Within DFT-r2SCAN, Mg₂ZrRh₃ (space group P4/mmm) is found to have a resistivity times mean free path along worst axis of 18.7 ×10⁻¹⁶ Ω m².

Within DFT-r2SCAN, Cu₃SbS₂ (space group C2/m) is found to have a resistivity times mean free path along worst axis of 41.3 ×10⁻¹⁶ Ω m².

Within DFT-r2SCAN, La₃Cu₆Ga₅ (space group Immm) is found to have a resistivity times mean free path along worst axis of 25.2 ×10⁻¹⁶ Ω m².

Ti₃Pt₂Zn₂ (space group Cmmm) was studied in DFT-r2SCAN, where its resistivity times mean free path along worst axis equals 43.5 ×10⁻¹⁶ Ω m².

Within DFT-r2SCAN, Cu₂ZnIn (space group P4/mmm) is found to have a resistivity times mean free path along worst axis of 15.5 ×10⁻¹⁶ Ω m².

Zr₄SnSb₇ (space group Pm) was studied in DFT-r2SCAN, where its resistivity times mean free path along worst axis equals 213 ×10⁻¹⁶ Ω m².

Within DFT-r2SCAN, Sc₃Rh₄Ga₂ (space group P3̄m1) is found to have a resistivity times mean free path along worst axis of 29.0 ×10⁻¹⁶ Ω m².

LaSc₂Ir₉ (space group R3̄m) was studied in DFT-r2SCAN, where its resistivity times mean free path along worst axis equals 13.2 ×10⁻¹⁶ Ω m².

Within DFT-r2SCAN, LaMg7Ag5 (space group Imm2) is found to have a resistivity times mean free path along worst axis of 18.9 ×10⁻¹⁶ Ω m².

Nb₃WMo₄ (space group P4/mmm) was studied in DFT-r2SCAN, where its resistivity times mean free path along worst axis equals 7.53 ×10⁻¹⁶ Ω m².

Hf₂CAs (space group R3m) was studied in DFT-r2SCAN, where its resistivity times mean free path along worst axis equals 23.4 ×10⁻¹⁶ Ω m².

Ca5Ga2 (space group Ibam) was studied in DFT-r2SCAN, where its resistivity times mean free path along worst axis equals 258 ×10⁻¹⁶ Ω m².

Within r2SCAN+rVV10, ScBi₂ (space group I4/mmm) is found to have a resistivity times mean free path along worst axis of 26.2 ×10⁻¹⁶ Ω m².

Ba2CaAu2 (space group P4/mbm) was studied in DFT-r2SCAN, where its resistivity times mean free path along worst axis equals 29.5 ×10⁻¹⁶ Ω m².

Ca₂MgPt₂ (space group C2/c) was studied in DFT-r2SCAN, where its resistivity times mean free path along worst axis equals 37.3 ×10⁻¹⁶ Ω m².

Within DFT-r2SCAN, La2PtZn4Ge3 (space group P-4m2) is found to have a resistivity times mean free path along worst axis of 40.0 ×10⁻¹⁶ Ω m².

Sc₆Mg₂Fe (space group Amm2) was studied in DFT-r2SCAN, where its resistivity times mean free path along worst axis equals 65.5 ×10⁻¹⁶ Ω m² and its spin polarisation of current equals -23 %.

Rh₆B₃As (space group P2₁/m) was studied in DFT-r2SCAN, where its resistivity times mean free path along worst axis equals 69.4 ×10⁻¹⁶ Ω m².

Sc₅Pd₄Ge₆ (space group Immm) was studied in DFT-r2SCAN, where its resistivity times mean free path along worst axis equals 60.3 ×10⁻¹⁶ Ω m².

YCu₃ (space group Pmmn) was studied in DFT-r2SCAN, where its resistivity times mean free path along worst axis equals 19.4 ×10⁻¹⁶ Ω m².

Sc₃Au₄Si₂ (space group C2/m) was studied in DFT-r2SCAN, where its resistivity times mean free path along worst axis equals 24.9 ×10⁻¹⁶ Ω m².

Within DFT-r2SCAN, ScGaSi (space group C2/m) is found to have a resistivity times mean free path along worst axis of 28.2 ×10⁻¹⁶ Ω m².

Within DFT-r2SCAN, Y5Pd2Ag (space group I4/mcm) is found to have a resistivity times mean free path along worst axis of 30.8 ×10⁻¹⁶ Ω m² and a spin polarisation of current of 2 %.

YMgAu₄ (space group C2/m) was studied in DFT-r2SCAN, where its resistivity times mean free path along worst axis equals 15.1 ×10⁻¹⁶ Ω m².

Within DFT-r2SCAN, MnRu₄Al₃ (space group P4/mmm) is found to have a resistivity times mean free path along worst axis of 12.9 ×10⁻¹⁶ Ω m².

TbNiAl4 (space group Cmcm) was studied in DFT-r2SCAN, where its resistivity times mean free path along worst axis equals 31.9 ×10⁻¹⁶ Ω m².

GdScZn4 (space group P6/mmm) was studied in DFT-r2SCAN, where its resistivity times mean free path along worst axis equals 15.2 ×10⁻¹⁶ Ω m² and its spin polarisation of current equals 12 %.

Within r2SCAN+rVV10, CuSn₃As₄ (space group Pmn2₁) is found to have a resistivity times mean free path along worst axis of 99.6 ×10⁻¹⁶ Ω m².

Within r2SCAN+rVV10, CoTaSe₂ (space group P2₁/c) is found to have a resistivity times mean free path along worst axis of 554 ×10⁻¹⁶ Ω m².

Nd₅Bi₃ (space group P6₃/mcm) was studied in r2SCAN+rVV10, where its resistivity times mean free path along worst axis equals 40.1 ×10⁻¹⁶ Ω m².

Within DFT-r2SCAN, Pd₄Cu₃Zn₂ (space group P3̄m1) is found to have a resistivity times mean free path along worst axis of 11.0 ×10⁻¹⁶ Ω m².

Fe₂Ge (space group Pnma) was studied in DFT-r2SCAN, where its resistivity times mean free path along worst axis equals 13.2 ×10⁻¹⁶ Ω m² and its spin polarisation of current equals 66 %.